Simulation summary

DFT (PBEsol) predicts that the band of the Si-O stretch of OH bonded to Ru and Si (one mode per cell) at the reacting site before the step O-Ru(EtCp)* + N2H4 → O-Ru(NHNH2)* + EtCpH (earlier: Ru(EtCp)(dmpd) binds at O-H and loses dmpd as Hdmpd; dmpd = 2,4-dimethylpentadienyl) on alpha-cristobalite SiO₂ (101) surface carrying 4.9 × 10¹⁴ single silanols/cm² (1.6 nm² per periodic cell) (remark: another conformer than in r2SCAN+rVV10) has an average length of the bonds undergoing the stretching vibration of 1.667 Å.